DFT results

r2SCAN+rVV10 gives cubic RuTlCs2Cl6 (Fm-3m) a mean Bader charge (Cs) of 0.88 e, a mean Bader charge (Tl) of 0.78 e, a mean Bader charge (Ru) of 1.21 e and a mean Bader charge (Cl) of -0.63 e. DD-RSH-CAM gives an antimony-on-gallium antisite in chalcopyrite-ordered GaSb0.5As0.5 a transition level above valence band (+2/+1) of 0.53 eV, a transition level below conduction band (+2/+1) of 0.68 eV, a transition level above valence band (+1/0) of 0.77 eV and a transition level below conduction band (+1/0) of 0.43 eV. HSE06 + spin-orbit coupling gives orthorhombic SnHgAg2Se2S2 (Fmm2) a undoped Seebeck coefficient with scattering by density of states (300 K) of -1001 μV/K, a undoped Seebeck coefficient with scattering by density of states (600 K) of -494 μV/K and a undoped Seebeck coefficient with scattering by density of states (900 K) of -317 μV/K. r2SCAN meta-GGA gives hexagonal AuHf4C2Sb (P-6m2) a shear modulus of 52.9 GPa, a Young's modulus of 143 GPa and a universal anisotropy index of 0.31. r2SCAN + spin-orbit coupling predicts that hole transport in trigonal Ge3Si2O25P6 (P-31c) (remark: The holes are so heavy that they may hop rather than move in bands, which the calculation assumes) has a Seebeck coefficient at 300 K (doping 1e+21 per cm³) of 155 μV/K. r2SCAN+rVV10 predicts that NbP (001) on top of hexagonal Co (10-11) (remark: the work of separation and contact potential missed their lab checks) has a work of separation of 3.69 J/m², a shortest distance across of 2.19 Å and a contact potential of -0.20 eV. r2SCAN meta-GGA gives monoclinic Ga3Au2Mg2 (C2/m) a field gradient Vzz (Au) of -6.73 ×10²¹ V/m² and a field gradient's asymmetry (Au) of 0.47. HSE06 hybrid DFT predicts that yttrium at the germanium position adjacent to yttrium at the germanium position in hexagonal GeO2 (remark: Y_Ge can rearrange into a lower defect) has a binding energy (positive if they attract) (Fermi level at mid-gap) of 0.69 eV and a binding energy (positive if they attract) (between neutral defects) of 2.70 eV. HSE06 + spin-orbit coupling predicts that monoclinic SbAsTe3 (C2/m) has a undoped Seebeck coefficient (second, 900 K) of -45 μV/K. r2SCAN + spin-orbit coupling gives orthorhombic CsMnCl3·2H2O (Pcca) a magnetic anisotropy energy of 0.020 meV per magnetic atom. r2SCAN meta-GGA predicts that orthorhombic Pt5RuTi2 (Pbam) has a field gradient's asymmetry (Ru) of 0.12. r2SCAN meta-GGA gives tetragonal Al2Au2Ba (I4/mmm) a field gradient Vzz (Au) of 4.13 ×10²¹ V/m² and a field gradient's asymmetry (Au) of 0.00. r2SCAN+rVV10 gives Sr6PtSb2 (P-62m) a field gradient Vzz (Pt) of 16.7 ×10²¹ V/m², a field gradient's asymmetry (Pt) of 0.00, a field gradient Vzz (Sb) of -0.18 ×10²¹ V/m², a quadrupole coupling size (Sb) of 2.41 MHz and a highest NQR line (Sb) of 0.724 MHz. r2SCAN + spin-orbit coupling gives tetragonal Co3Fe (I4/mmm) an orbital moments (spins along c, Fe) of 0.056 μB and an orbital moments (spins along a, Fe) of 0.055 μB. r2SCAN meta-GGA predicts that the 193Ir Mössbauer parameters of tetragonal Pt2IrCr (P4mm) has a quadrupole splitting (Ir) of 0.19 mm/s, a field gradient Vzz (Ir) of 1.23 ×10²¹ V/m² and a field gradient's asymmetry (Ir) of 0.00. r2SCAN+rVV10 predicts that tetragonal BiSr5P2 (I4/mcm) has a nearest neighbours (Sr–P) of 2.98 Å and a nearest neighbours (Sr–Bi) of 3.65 Å. r2SCAN meta-GGA gives rhombohedral Re2TiBa4O12 (R-3m) a mean spins with what they induce (Re) of 1 μB. r2SCAN + spin-orbit coupling predicts that La3CuGeS7 (P63) has a undoped Seebeck coefficient (900 K) of -868 μV/K. r2SCAN meta-GGA predicts that the 197Au Mössbauer spectrum of PdAg14Au (Amm2) has a quadrupole splitting (Au) of -0.85 mm/s, a field gradient Vzz (Au) of -7.99 ×10²¹ V/m² and a field gradient's asymmetry (Au) of 0.01. r2SCAN+rVV10 and r2SCAN predicts that Cd4TeSe3 (R3m) has a hole polaron mass of 0.97 m_e. r2SCAN + spin-orbit coupling gives Zr2Co3Ru (R-3m) a magnetic anisotropy constant of -0.56 MJ/m³ and a magnetic anisotropy energy of -0.10 meV per magnetic atom. HSE06 + spin-orbit coupling predicts that electrons in Ca4Ni3C5 (C2/m) has a Seebeck coefficient at 300 K (doping 1e+18 per cm³) of 0 μV/K and a Seebeck coefficient at 300 K (doping 1e+19 per cm³) of 0 μV/K. r2SCAN with HSE06 band edges gives interstitial O in BaTa2O6 (P-31m) (remark: further charges may be stable) a transition level above valence band (0/-2) of 2.73 eV and a transition level below conduction band (0/-2) of 3.20 eV. r2SCAN+U+rVV10 predicts that trigonal MnHgKBr6 (P-31c) has a quadrupole coupling size (Hg) of 10.1 MHz and a highest NQR line (Hg) of 5.06 MHz.